DFT-HSE06 predicts that zinc-blende AlP in F-43m has a computed band gap of 2.3 eV. Experimentally, it has a band gap of 2.45 eV (300 K).
HSE06@PBE predicts that the ordered KCl0.5I0.5 (11-20) surface in R-3m, No. 166 (d_slab = 6.8 Å) has a computed band gap of 4.6 eV.
HSE03 predicts that the SnGeSeTe (11-20) surface in R3m, No. 160 (d_slab = 4.2 Å) has a computed band gap of 1.1 eV.
DFT-PBEsol predicts that TiCu2Al in P4mm, No. 99 has a computed band gap of 0.0 eV.
DFT-HSE06 predicts that GeSi5 in P21/m, No. 11 has a computed band gap of 1.1 eV.
MS2 gives ScGa3O6 in Cm, No. 8 a computed band gap of 3.1 eV.
DFT-PBE gives the (001) surface of Ta3GeSi5 in C2 (19.9 Å film) a computed band gap of 0.0 eV.
DFT-HSE06 gives rocksalt lead(II) selenide in Fm-3m, No. 225 a computed band gap of 0.7 eV. Experiment gives it a band gap of 0.28 eV (cubic, direct).